zinc-blende gallium(III) arsenide [F-43m, No. 216], V_Ga, charge -2, spin 1/2, about C3v symmetry, nucleus: As with 3 Ga at 2.43 to 2.44 Å, 3.7 Å from the atom with the most spin, mean of 3 alike | HSE (remark: sensitive to the k-mesh; the isotropic part lacks core polarization; in a test radical the isotropic part was over 25% off the all-electron value) | smallest-magnitude principal value of the ⁷⁵As hyperfine tensor: 58.4 MHz | ⁷⁵As A-tensor principal value (second largest in magnitude): 59.0 MHz | principal HFCC A(⁷⁵As), greatest in magnitude: 86.1 MHz
4H-SiC [P63mc], As on Si's site next to a vacancy of C, 4H polytype, charge +2, spin 1/2, on the hexagonal site of C and the hexagonal site of Si, about C3v symmetry, nucleus: As with 3 C at 1.95 Å, part of the defect and with the most spin | HSE (remark: the isotropic part lacks core polarization; in a test radical the isotropic part was over 25% off the all-electron value) | smallest-magnitude principal value of the ⁷⁵As hyperfine tensor: 1136 MHz | ⁷⁵As A-tensor principal value (second largest in magnitude): 1136 MHz | principal HFCC A(⁷⁵As), greatest in magnitude: 1409 MHz
wurtzite AlN [P63mc], As on Al's site, charge -1, spin 1/2, about Cs symmetry, nucleus: As with 2 N at 1.95 Å, part of the defect and with the most spin | HSE (remark: this charge is never the stable one; the isotropic part lacks core polarization; in a test radical the isotropic part was over 25% off the all-electron value) | smallest-magnitude principal value of the ⁷⁵As hyperfine tensor: -47.2 MHz | ⁷⁵As A-tensor principal value (second largest in magnitude): -59.1 MHz | principal HFCC A(⁷⁵As), greatest in magnitude: 551 MHz